DFT results

With HSE06 ΔSCF on r2SCAN geometries, we obtain for an O atom (neighbours Ga at 1.83 Å (which has 4 O), Zn at 1.86 Å (3 O), Ga at 1.92 Å (3 O); 2.27 Å from the defect) at an O vacancy (charge 0; the missing O was bonded to 1 In, 1 Ga and 1 Zn; nearest metals Ga at 1.5 Å, In at 1.9 Å, Zn at 2.2 Å, Ga at 3.3 Å and Ga at 3.4 Å) in amorphous InGaZnO$_4$ with a low mass density of 4.75 g cm⁻³ (remark: not checked against measurements; a learned potential made the glass) a XPS chemical shift ΔE$_b$ of the O 1s level relative to its mean in the defect-free film of 0.17 eV.